{"compound": "Ru(10-10) at a terrace loading of 4.4 F/nm²", "system": "etch step *RuO3 + *F → RuO3F(g) (the Ru is an adatom, and takes F from the terrace), 0.92 nm² supercell", "method": "r²SCAN+rVV10", "remark": "not checked against measurements; its electronic state is in doubt; r2SCAN+rVV10's magnetism here may be an artefact", "energy of reaction to the adsorbed products, desorption energy not included [eV]": -0.27}
{"compound": "reaction Hf(CH3)* + H* → Hf* + CH4* on Hf/N-terminated HfN(100)", "method": "r²SCAN+rVV10//rev-vdW-DF2", "remark": "this method puts whole depositions too far uphill", "reaction energy with each species adsorbed separately [eV]": 1.12}
{"compound": "splitting of adsorbed Ir(chd) into adsorbed Ir plus adsorbed chd on iridium (100)", "system": "chd: 1,3-cyclohexadiene", "method": "r²SCAN+rVV10//rev-vdW-DF2", "remark": "this method puts whole depositions too far uphill", "reaction energy with each species adsorbed separately [eV]": -0.12}
{"compound": "surface reaction C2H6_ads → C2H5_ads + H_ads on C54-type TiSi2(131) terminated by both Si and Ti atoms (axis convention a < b < c)", "method": "RPBE//rev-vdW-DF2", "remark": "not checked against measurements", "reaction energy with each species adsorbed separately [eV]": 0.53}
{"compound": "elementary step H2* → 2 H* on the Si-terminated (112) surface of tetragonal WSi2 bearing 8.0 preadsorbed Cl per nm²", "system": "supercell area of 1.24 nm²", "method": "r²SCAN+rVV10//rev-vdW-DF2", "remark": "not checked against measurements; the surface itself rearranges; the layer rearranges into a lower form than its reference; the layer has a lower arrangement that the search missed; may include a further rebuilding of the surface; the products may have a lower form, or attract", "reaction energy with each species adsorbed separately [eV]": 0.10}
{"compound": "the reaction Al(C2H5)2F* → Al(C2H5)2* + F* on Al/Ru-terminated RuAl(110)", "method": "rev-vdW-DF2", "remark": "this method puts whole depositions too far uphill", "reaction energy with each species adsorbed separately [eV]": 0.58}
{"compound": "a-In2O3", "system": "reaction In-O + H2S → In-SH + H-O of one molecule with one In-O bond, reacting bond 2.32 Å, picked for a low product, attacked In CN(O) = 5, leaving O CN(In) = 4, angles to the bond 90°/105°/135°", "method": "PBE0-D3(BJ) on r²SCAN+rVV10 geometries", "remark": "the same calculation in r2SCAN+rVV10 missed its lab check on reaction energies; a learned potential made the glass; other bonds change too; the search is unsure in glasses with a metal; the molecule falls apart with no barrier; includes a lasting rearrangement of the glass", "ΔEr with respect to the isolated gas molecule and the empty glass host (exothermic if < 0) [eV]": 0.58}
{"compound": "Ge(110), with one H on each top Ge atom", "system": "etch step (*Ge)(*GeH)2GeI + I2(g) → (*Ge)(*GeH)GeI2 + *GeHI (I2 breaking the Ge-Ge chain bond), 1.36 nm² cell", "method": "HSE06-D3(BJ)//r²SCAN+rVV10", "remark": "not checked against measurements; a ligand bridges two atoms, which the equation doesn't show; other bonds change too", "energy change from the separated reactants to the product [eV]": 0.81}